Calculated properties

formula; symmetry; functional; theoretical band gap [eV]
Pt₂CrTa; #123; r2SCAN; 0.00
Zr₂CoS₄; #8; HSE06; 0.24
La₅CaSe₈; #82; r²SCAN+rVV10; 0.00
CuZrSc₂O; #123; r2SCAN; 0.00
AcPuO5H; C2/c; HSE06; 2.62
MoCa₂F₈; #12; r²SCAN+U; 2.85
GaLa₄SiN; #63; r2SCAN; 0.00
C₁₀H₁₀N₂O₈S₂Zn; #2; HSE06; 3.91